Si(001)–SiO2 interface, Si atom (bonded to 1 C at 1.86 Å and 3 Si at 2.33 to 2.40 Å; bonded to the added C; 0.7 Å into the Si from the interface) at a Si dangling bond (backed by three Si, a model of the Pb1 centre) with added CH3 (charge 0; 0.5 Å into the amorphous SiO2 from the interface) in a stack
functional: r²SCAN ΔSCF on HSE06 geometries
remark: atoms' shifts narrowly missed their lab check; one small model of the interface; the frozen core made Si's shifts 12% too large in test molecules
silicon 2p core-electron binding energy relative to its average inside the Si with the defect absent: 0.08 eV

4H-SiC slab with SiO2-covered polar surfaces, Si atom (bonded to 3 O at 1.60 to 1.66 Å and 1 C at 2.03 Å; 1.2 Å from the defect's centre; 1.1 Å into the amorphous SiO2 from the interface at the C face (000-1) of 4H-SiC) at an O vacancy (charge 0; 0.7 Å into the amorphous SiO2 from the interface at the C face (000-1) of 4H-SiC) in a stack
functional: HSE06 ΔSCF
remark: atoms' shifts narrowly missed their lab check; one small model of the interface; the frozen core made Si's shifts 12% too large in test molecules
Si 2p chemical shift relative to the same atom in the absence of the defect: -0.29 eV

Si3N4/Al0.25Ga0.75N system (polar Al0.25Ga0.75N orientations), Si atom (bonded to 3 N at 1.72 to 1.82 Å; 1.7 Å from the defect's centre; 0.8 Å into the amorphous Si3N4 from the interface at the N face (000-1) of Al0.25Ga0.75N) at an N vacancy (charge +1; 0.8 Å into the Al0.25Ga0.75N from the interface at the N face (000-1) of Al0.25Ga0.75N) in a stack
functional: r²SCAN ΔSCF on HSE06 geometries
remark: atoms' shifts narrowly missed their lab check; one small model of the interface; the frozen core made Si's shifts 12% too large in test molecules
Si 2p chemical shift relative to the same atom in the absence of the defect: 0.06 eV

HfO2/SiO2 gate stack on Si0.75Ge0.25(001) biaxially strained to Si, Si atom (bonded to 1 H at 1.48 Å, 2 Si at 2.34 to 2.36 Å and 1 Ge at 2.39 Å; bonded to the added H; 1.5 Å into the Si0.75Ge0.25 from the Si0.75Ge0.25/SiO2 interface at the channel's upper face) at a Si vacancy with added 3 H (charge 0; spin moment 1 μB; 2.9 Å into the Si0.75Ge0.25 from the Si0.75Ge0.25/SiO2 interface at the channel's upper face) in a stack
functional: PBEsol ΔSCF on HSE06 geometries
remark: atoms' shifts narrowly missed their lab check; one small model of the interface; the alloy is an ordered stand-in; the mean of any spin-split line; the frozen core made Si's shifts 12% too large in test molecules
Si 2p chemical shift relative to the same atom in the absence of the defect: -0.12 eV

SiO2 on the polar faces of GaN, Si atom (bonded to 2 O at 1.57 to 1.67 Å, 1 N at 1.80 Å and 1 Si at 2.37 Å; 1.5 Å from the defect's centre; 1.0 Å into the amorphous SiO2 from the interface at the N face (000-1) of GaN) at an O vacancy (charge 0; 1.3 Å into the amorphous SiO2 from the interface at the N face (000-1) of GaN) in a stack
functional: HSE06 ΔSCF
remark: atoms' shifts narrowly missed their lab check; one small model of the interface; the frozen core made Si's shifts 12% too large in test molecules
Si 2p core-level shift with respect to the mean binding energy in the interior of a-SiO2 without the defect: -1.61 eV